* LaBiIn2O6 in Pmn21, #31, +1% biaxial strain in (010), no Poisson relaxation: PBEsol onset of strong absorption (10 per μm) 3.217 eV, reflectance at 589 nm 19.91 %, refractive index at 589 nm 2.611, extinction coefficient at 589 nm 0.000, refractive index at 193 nm 1.979, extinction coefficient at 193 nm 1.405